First-principles data

[optB88-vdW] Hf5N5O2 [C2/m], neutral N vacancy (site 2 of 3), 36-atom cell, from the pure elements (remark: doubtful: it includes the strain energy of another functional's geometry): ΔEf = 4.29 eV
[PET-OMat-S (machine-learned potential)] CdZnO2 [R3m], neutral Zn vacancy, 28-atom cell, from the pure elements: ΔEf = 5.19 eV
[PBEsol] BP [P-6m2, #187], neutral interstitial O atom (O(i)), phosphorus-rich, 36 atoms/cell (remark: doubtful: it includes the strain energy of another functional's geometry): ΔEf = -1.26 eV
[PET-OMat-S (machine-learned potential)] PtSe2, neutral Se vacancy in a sheet, 36-atom cell, Pt-rich: ΔEf = 1.22 eV
[SevenNet-l3i5+D3(BJ) (machine-learned potential)] ordered Zr0.5Ti0.5SSe [P3m1, #156], neutral S vacancy (VS) (next to 3 Zr), referenced to the elemental phases, 24 atoms per supercell, biaxial ε∥ = -3% in (0001): ΔEf = 3.09 eV
[r²SCAN] ordered Hg2Sn0.5Ge0.5Se4 [C2, #5], neutral Hg vacancy (VHg) (site 3 of 3), 28-site supercell, all Δμ = 0 relative to the elemental phases (remark: doubtful: it includes the strain energy of another functional's geometry): ΔEf = 1.57 eV
[PBE] Si5C4Ge [Cm], neutral H interstitial, 30-atom cell, from the pure elements: ΔEf = 0.64 eV
[r²SCAN] SiO2 [P213], neutral O vacancy (site 2 of 2), 24-atom cell, Si-rich: ΔEf = 1.09 eV